First-principles data

When trigonal Sn4AgAuPd2 (P-3m1, no. 164) (+1.5% uniaxial deformation along [0001], cell otherwise fixed) is calculated with DFT-HSE06, the density of states within about 0.2 eV of the Fermi level is 0.295 states/eV per atom.
We ran DFT (LDA) on orthorhombic CTe2 (carbon ditelluride) (Cmce, no. 64) (remark: doubtful: it relaxed to a cell whose proportions differ from the given one's by over 8%) and found that its density of states within about 0.2 eV of the Fermi level is 0.102 states/eV per atom.
We ran r²SCAN+rVV10 on Sc2Mn4SiGeC2 (Amm2) and found that its density of states within about 0.2 eV of the Fermi level is 0.408 states/eV per atom, its spin polarisation near the Fermi level is -14.11 % and its largest spin moment on one atom is 1.853 μB.
When Ta3Pd2 (I4/mmm) (-3% biaxial strain in the (100) plane) is calculated with v2-sregTM, the density of states within about 0.2 eV of the Fermi level is 0.741 states/eV per atom.
When rutile niobium dioxide (P42/mnm, no. 136) is calculated with DFT-r2SCAN, the density of states within about 0.2 eV of the Fermi level is 0.468 states/eV per atom and the energy relative to the I41/a structure is 51.14 meV/atom.
When tetragonal RhIrFe4Si2 (P-4m2, no. 115) is calculated with vdW-DF2, the density of states within about 0.2 eV of the Fermi level is 0.434 states/eV per atom, the spin polarisation near the Fermi level is 3.17 % and the largest spin moment on one atom is 2.746 μB.
When face-centered cubic gold (biaxially strained by -1.5% in the (111) plane) is calculated with DFT-PBEsol, the density of states within about 0.2 eV of the Fermi level is 0.283 states/eV per atom, the mean Fermi velocity is 13.45 10⁵ m/s and the mean in-plane stress, positive in tension is -3.108 GPa.
When tetragonal Al5AgCu4 (P4/mmm, no. 123) ([110] axis strained uniaxially by +1.2%) is calculated with DFT-PBEsol, the density of states within about 0.2 eV of the Fermi level is 0.314 states/eV per atom.
When cubic Pt2TaMg (Fm-3m, no. 225) is calculated with DFT-PBEsol, the density of states within about 0.2 eV of the Fermi level is 0.710 states/eV per atom and the mean Fermi velocity is 4.859 10⁵ m/s.
We ran DFT-r2SCAN on NiPtAl2 (P4/mmm) (+3% shear strain between [100] and [001]) and found that its density of states within about 0.2 eV of the Fermi level is 0.401 states/eV per atom, its mean Fermi velocity is 6.791 10⁵ m/s, its energy relative to the unstrained cell is 4.224 meV/atom and its shear stress is 3.459 GPa.
We ran DFT-PBEsol on rhombohedral TiMoCSi (R3m, no. 160) and found that its density of states within about 0.2 eV of the Fermi level is 0.784 states/eV per atom and its mean Fermi velocity is 3.515 10⁵ m/s.
When orthorhombic Zn2Co2ZrHf (Amm2, no. 38) (sheared by +3% between the [010] and [100] axes) is calculated with DFT-PBEsol, the density of states within about 0.2 eV of the Fermi level is 0.568 states/eV per atom, the energy relative to the unstrained cell is 4.566 meV/atom and the shear stress is 3.337 GPa.
We ran HSE12s on Hf2MoIn (P4/mmm) and found that its density of states within about 0.2 eV of the Fermi level is 0.393 states/eV per atom and its mean Fermi velocity is 5.375 10⁵ m/s.
When SrMoS3 (Pm-3m) (at 6 GPa) is calculated with HSE03, the density of states within about 0.2 eV of the Fermi level is 0.424 states/eV per atom.
We ran DFT-r2SCAN on Hf2FeIr3 (Cmmm) (+0.75% uniaxial strain along [001]) and found that its density of states within about 0.2 eV of the Fermi level is 0.524 states/eV per atom, its spin polarisation near the Fermi level is -30.23 % and its largest spin moment on one atom is 2.652 μB.
We ran MS2 on rhombohedral Al3GaPSb3 (R3m, no. 160) and found that its density of states within about 0.2 eV of the Fermi level is 0.029 states/eV per atom.
We ran DFT-PBEsol on D1a Ni4Mo (biaxially strained by +2% in the (110) plane) and found that its density of states within about 0.2 eV of the Fermi level is 1.061 states/eV per atom, its energy relative to the unstrained cell is 9.385 meV/atom and its mean in-plane stress, positive in tension is 6.517 GPa.
We ran DFT-r2SCAN on monoclinic Fe2WMoAs4 (Pm, no. 6) and found that its density of states within about 0.2 eV of the Fermi level is 0.473 states/eV per atom, its spin polarisation near the Fermi level is -24.07 % and its largest spin moment on one atom is 2.551 μB.
We ran revTPSS on tetragonal Sr2CuO2Cl2 (strontium copper oxychloride) (I4/mmm, no. 139) and found that its density of states within about 0.2 eV of the Fermi level is 0.121 states/eV per atom.
We ran DFT-r2SCAN on Fe6Si (R-3m) (no spin) and found that its density of states within about 0.2 eV of the Fermi level is 2.446 states/eV per atom and its energy relative to the ferromagnetic start is 914.2 meV per Fe atom.
When tetragonal Ru4W (I4/m, no. 87) is calculated with DFT (LDA), the density of states within about 0.2 eV of the Fermi level is 1.024 states/eV per atom.
When Ti2RuFeO6 (Cm) is calculated with LAK, the density of states within about 0.2 eV of the Fermi level is 0.126 states/eV per atom, the spin polarisation near the Fermi level is -59.21 % and the largest spin moment on one atom is 3.726 μB.
When MoReTe4 (P-6m2) is calculated with mBEEF (remark: doubtful: the average over energy may be far from the value at the Fermi level itself, and can even change the other way), the density of states within about 0.2 eV of the Fermi level is 0.430 states/eV per atom.
We ran rMGGAC on orthorhombic Y4Sb3S (Pmm2, no. 25) (biaxially strained by +1.5% in the (100) plane) and found that its density of states within about 0.2 eV of the Fermi level is 0.355 states/eV per atom.